First-principles data

Within r2SCAN meta-GGA, CaScZrPt2 (space group I-4m2) is found to have an average Bader volume of Ca of 15.3 Å^3, an average Bader volume of Sc of 11.8 Å^3, an average Bader volume of Zr of 16.6 Å^3 and an average Bader volume of Pt of 35.0 Å^3.